Computed values

Q: What does r²SCAN+rVV10 give for a bilayer of boron phosphide on MoSSe (S-Mo-Se from the bottom) with its upper layer shifted 5/6 of the cell's long diagonal from AbA Ab stacking (sites lettered from the bottom, anions in capitals, strained to a common lattice, AbA Bc is at 1/3) (remark: not checked against measurements)?
A: The energy relative to AbA Bc stacking is 39.26 meV per unit cell, the interlayer spacing between the facing atomic planes is 3.743 Å and the electrostatic potential step (vacuum above minus below) is 851.4 mV.